{"compound": "amorphous mixed oxide of indium, gallium and zinc in the atomic proportions 1:4:1", "system": "O atom (neighbours Ga at 1.84 Å (which has 4 O), Ga at 1.87 Å (4 O), Zn at 2.00 Å (4 O), In at 2.34 Å (5 O)), quenched structure 5, no defects, broadening of 1 eV, energy axis shifted so the ZnO peak matches experiment", "method": "r2SCAN with a full core hole", "remark": "not checked against measurements; a learned potential made the glass", "peak cross-section of the O K-edge absorption (1st of 2 peaks) [Mb]": 1.05, "peak cross-section of the O K-edge absorption (2nd of 2 peaks) [Mb]": 1.05}